Calculated properties

Formula	Space group	Case	Theory	Remark	Result
clean TiN(100) surface after addition of 2.8 F/nm²	-	recoil ejection of F from the surface, outermost F atom with 1 F-Ti bond to the surface, 6.479 eV recoil along the outward surface normal, 0.71 nm² cell, 0 K, single trajectory	r2SCAN molecular dynamics	the fragment may still share charge with the slab where its flight was stopped	potential energy gain after 6.9 fs 1.31 eV; potential energy gain after 14.91 fs 2.76 eV; potential energy gain after 22.7 fs 3.63 eV; potential energy gain after 33.47 fs 4.28 eV; potential energy gain after 45.47 fs 4.47 eV
gas-phase dissociative ionization e⁻ + GaMe(NH3) → GaMe⁺ + NH3 + 2 e⁻	-	-	ωB97M-V//ωB97X-D3(BJ)	not checked against measurements	thermodynamic threshold (T = 0 K) 8.11 eV
H_i in amorphous InGaZnO4	-	averaged over samples	HSE06	a learned potential made the glass; not checked against measurements; the RPA puts such levels lower in energy; some of its traps are shallow in r2SCAN, and may ionise in a larger cell	defect level +1/-1 below EC (positive = below the CBM), with each charge state at its minimum-energy site -0.56 eV
single Mo dopant replacing a host atom 1.8 Å under the Ir(100) surface	-	-	RPBE on rescaled rev-vdW-DF2 geometries	the same calculation in rev-vdW-DF2 missed its lab check on pure metals; the real surface reconstructs, unlike this one	substitution energy of Mo for Ir relative to bulk Mo and bulk Ir -1.38 eV; energy of segregation from the corresponding site 3.8 Å deep to this site (negative if favorable) -0.44 eV
Al,Nb-codoped polar orthorhombic HfO2 (Pca2₁) with 3.12% Al and 3.12% Nb on the cation sites	-	unstressed, one Hf30AlNbO64 SQS, +P to −P along the lowest unconstrained path located, 32 f.u. switched	HSE06 on r2SCAN+rVV10 geometries	-	computed electronic band gap (at the transition state) 4.9 eV
doubly H-occupied O vacancy in amorphous Ga2O3	-	-	HSE06	a learned potential made the glass; not checked against measurements; the RPA puts such levels lower in energy	standard deviation over sites of the Fermi level at which charge states +2 and 0 have equal formation energy 0.09 eV; site-to-site standard deviation of the +2/0 thermodynamic transition level, allowing any energy-lowering hop in each charge state 0.12 eV
C	Fd-3m	Ba on C's site	r2SCAN with HSE06 band edges	not converged with the cell's size; the host's gap may be too narrow	(1+/0) thermodynamic transition level above the valence band edge 1.85 eV; (1+/0) thermodynamic transition level below the conduction band edge 3.45 eV; (0/1-) thermodynamic transition level above the valence band edge 3.63 eV; (0/1-) thermodynamic transition level below the conduction band edge 1.67 eV; (1-/2-) thermodynamic transition level above the valence band edge 4.19 eV; (1-/2-) thermodynamic transition level below the conduction band edge 1.11 eV
rutile SnO2	P42/mnm	Ga on Sn's site, in its lowest form at each charge	DD-r2SCAN	the supercell may bias an open shell's anisotropy; not checked against measurements	lowest eigenvalue of the elastic dipole tensor in charge state +1, with the Fermi level at the VBM (positive for lattice expansion) -12.8 eV; intermediate principal value of the elastic dipole tensor (positive = expansive) for charge state +1, Fermi level at the VBM -3.8 eV; most positive principal value of the elastic dipole tensor for charge state +1, Fermi level pinned at the VBM (positive for an expansive defect) 8.8 eV
amorphous SiO2 surface with an OH density of 4.1 nm⁻²	-	reaction O-H* + HfCp2Me2 → O-Hf(C5H5)2Me* + CH4 (HfCp2Me2 = bis(cyclopentadienyl)dimethylhafnium) at a full inhibitor layer of trimethoxy(propyl)silane (bound by Si(nPr)(OMe)3 + H* → SiC5H13O2* + CH4O; 2.8 per nm²), less one molecule per cell,, A = 1.45 nm² per cell	rev-vdW-DF2//r2SCAN+rVV10	not checked against measurements; one patch of a glass that a learned potential made; the slab has a lower form	ΔETS (vs. separated reactants) 0.27 eV; Ea from the adsorbed state 0.99 eV; increase in TS energy caused by the inhibitor, relative to the uninhibited surface, each at its best site 1.00 eV; final-state energy with products adsorbed, relative to reactants at infinite separation -1.99 eV; overall reaction energy, separated reactants to separated products -1.68 eV
(111) surface of L1_2 Al3Lu with one F adatom per cell	-	120 Å² surface supercell	r2SCAN + Boltzmann transport	this method missed its lab check on pure metals	degree of diffuse electron scattering, 1 - p (0 when purely specular) 0.671; (ρ − ρ_bulk)·d per surface of a thick film 14.74 μΩ cm nm; diffuse-scattering cross-section of a single defect 3.7 Å²; resistivity-thickness product increment from surface defects, per unit areal density (1 nm⁻²), referenced to the clean surface 0.81 μΩ cm nm
Sr/Sn co-substituted AlN in the layered hexagonal phase, kept flat, with cation-site fractions of 4.17% and 4.17%, respectively	-	0 GPa, Al44Sr2Sn2N48 quasirandom supercell, single configuration	r²SCAN	not checked against measurements	energy referenced to the wurtzite polymorph 277.7 meV per formula unit
amorphous In-Ga-Zn-O (In:Ga:Zn = 1:3:6)	-	Zn atom (bonded to 5 O; 3.19 Å from the defect) at interstitial H (charge -1; as H on metal; nearest metals Ga at 1.6 Å, Zn at 1.9 Å, Ga at 2.5 Å, Zn at 3.2 Å and Zn at 3.5 Å)	r²SCAN	not checked against measurements; a learned potential made the glass; usually not the lowest form at this charge; without the cell's charged background, about 0.2 eV higher per unit of positive charge; with the core hole its sign may differ	initial-state Zn 1s core-level binding energy shift relative to the Zn average in the defect-free film 0.06 eV; initial-state ΔBE(Zn 1s) vs. the same atom without the defect -0.04 eV
monoclinic HfO2	-	C-N pair (CO–NO), charge +2, spin 1/2, on the O site with 3 Hf at a mean 2.08 Å and the O site with 3 Hf at a mean 2.08 Å, about C1 symmetry, nucleus: Hf with 5 O at 2.05 to 2.15 Å, 1 N at 2.25 Å and 1 C at 2.27 Å, 2.27 Å from the atom with the most spin	PBEsol on HSE06 geometries	-	net unpaired spin inside the atomic Voronoi polyhedron 0.144 electrons
diamond cubic Si	-	C substitutional (CSi), electrically neutral, 1x10^20 defects/cc	r2SCAN + T-matrix and Boltzmann transport	this method missed its lab check	average defect scattering rate of 1 THz phonons from the force-constant difference alone 0.012 ns⁻¹; average defect scattering rate of 1.5 THz phonons from the force-constant difference alone 0.070 ns⁻¹; average defect scattering rate of 2 THz phonons from the force-constant difference alone 0.28 ns⁻¹; average defect scattering rate of 3 THz phonons from the force-constant difference alone 2.9 ns⁻¹; average defect scattering rate of 4 THz phonons from the force-constant difference alone 26 ns⁻¹; average defect scattering rate of 6 THz phonons from the force-constant difference alone 99 ns⁻¹
indium antimonide InSb	F-43m, No. 216	1/2[110](001) slip, slip between atomic layers separated by 1.64 Å	HSE06 on r2SCAN geometries	not checked against measurements; the cell has little or no gap	unstable stacking fault energy γ_usf with relaxation only normal to the slip plane 1312 mJ/m²
GaN with 16.7% cation-site Er doping in the layered-hexagonal (h-BN-type) phase, layers held planar	-	0 GPa, Ga40Er8N48 quasirandom supercell, single configuration	LDA	not checked against measurements	energy referenced to the wurtzite polymorph 345.0 meV per formula unit